Fe3 cluster on Ir(111), minimum-energy surface-parallel geometry by r²SCAN+rVV10 → shortest intracluster Fe–Fe distance 2.61 Å, d_min to surface Ir 2.45 Å, cluster net charge from Bader analysis 1.48 e, Hirshfeld-partitioned net spin moment on the supported cluster 10.2 Bohr magnetons, cluster–support adhesion energy, E_adh (gas-phase cluster fixed in the adsorbed geometry as reference, positive for binding) 10.02 eV
diamond cubic elemental silicon, substitutional B dopant paired with a substitutional Se dopant, charge 0, spin 1/2, about Cs symmetry, nucleus: Se with 1 B at 2.38 Å and 3 Si at 2.51 to 2.54 Å, part of the defect, 2.53 Å from the atom with the most spin by r²SCAN on HSE06 geometries (remark: probably depends on the cell's size; the isotropic part lacks core polarization; in a test radical the isotropic part was over 25% off the all-electron value) → ⁷⁷Se isotropic hyperfine constant a_iso 1472 MHz, anisotropic ⁷⁷Se hyperfine coupling constant b (A∥ = a + 2b) 0.79 MHz
gold dialuminide in Fm-3m, no. 225, vacancy-assisted Hf migration, occupying the Al lattice site, associated with a missing Al atom by optB86b-vdW on r²SCAN geometries (remark: not checked against measurements; activation energies built on it missed their lab check) → 3D migration barrier 0.91 eV, E_saddle,max (solute hops) − E_min (solute–vacancy pair) 0.67 eV
BP (F-43m) with Be replacing 1.56% of the B atoms (6.7×10²⁰ cm⁻³), periodic charge-neutral doping, pristine r2SCAN lattice constants, SOC not included by HSE06 on r²SCAN geometries (remark: not checked against measurements) → Fermi level position below the VBM in a rigid-band model of the undoped host with the same number of holes 0.228 eV, D(EF) for rigid bands of the pure host at matched hole density 4.5e+21 per eV per cm³
bare RuAl(110) surface, ordered monolayer of the alkyne C14H26 (R-C≡CH → RCC* + ½ H2, R = dodecyl), 5.32 molecules per square nanometre, with 2 in the computational cell by rev-vdW-DF2 (remark: r2SCAN+rVV10's magnetism here may be an artefact) → gauche defect count of the molecular tails 0 per cell, average number of molecule–surface bonds 5 per molecule, mean d(C_mol–Al_surf) 2.21 Å, mean d(C_mol–Ru_surf) 2.11 Å
amorphous Ga-Zn oxide (Ga:Zn = 1:1), O atom (neighbours Ga at 1.83 Å (which has 4 O), Ga at 1.93 Å (4 O), Ga at 1.97 Å (4 O); 2.11 Å from the defect) at an O vacancy (charge +2; the missing O was bonded to 2 Ga and 1 Zn; nearest metals Ga at 1.8 Å, Zn at 2.5 Å, Ga at 2.6 Å, Ga at 2.7 Å and Ga at 3.4 Å) by r²SCAN (remark: such values missed their lab check; a learned potential made the glass; includes a lasting rearrangement of the glass) → ¹⁷O quadrupolar coupling constant C_Q 5.70 MHz, EFG asymmetry parameter η 0.20
gaseous MnCp(CO)(PH3), name: carbonyl(cyclopentadienyl)(phosphine)manganese by ωB97X-D3(BJ) (remark: a ground state's spin is unsure) → E_ZPE 3.297 eV
GaAs (F-43m) with a substitutional calcium concentration of 1.4×10²¹ cm⁻³ (6.25% of the gallium sublattice), periodic neutral impurities, r2SCAN lattice of the undoped host by r²SCAN (remark: not checked against measurements) → theoretical ΔEg from dopant-induced strain only -0.243 eV